Formula; Space group; Case; Theory; Remark; Transition level above valence band (+1/0) [eV]; Transition level below conduction band (+1/0) [eV]
TbHo3S6; P21/m; Zr substitutional on Tb; r²SCAN with HSE06 band edges; "further charges may be stable; 4f levels left out"; 1.49; 0.40